When HNaSe (Cc, monoclinic) is calculated with r2SCAN meta-GGA, the B0 is 12 GPa. When BaSrSbO3N (Imm2) is calculated with r2SCAN meta-GGA, the B0 is 115 GPa. When AgCl6Cs2Tl (Fm-3m, cubic) is calculated with r2SCAN+rVV10, the B0 is 34 GPa. We ran r2SCAN+rVV10 on kesterite-type Cu2GeTe4Zn and found that its B0 is 57 GPa. We ran r2SCAN meta-GGA on HfZrO2 (P-6) and found that its B0 is 216 GPa. When Al2NiSc (Cmcm, orthorhombic) is calculated with r2SCAN meta-GGA, the B0 is 114 GPa. When CrLiS2 (R-3m, rhombohedral) is calculated with r2SCAN meta-GGA, the B0 is 67 GPa. We ran r2SCAN meta-GGA on ClLa4LuS4 (I4/m, tetragonal) and found that its B0 is 81 GPa.